| crystal | symmetry | method | calculated minimum direct band gap [eV] | QP renormalization factor Z_VBM | quasi-particle pole strength at the conduction band bottom | calculated band-gap energy (incl. SOC) [eV] | calculated lowest direct bandgap including spin-orbit interaction [eV] |
|---|---|---|---|---|---|---|---|
| RhBO3 | R-3c | GW (G₀W₀@r2SCAN) | 2.83 | 0.72 | 0.73 | 2.78 | 2.78 |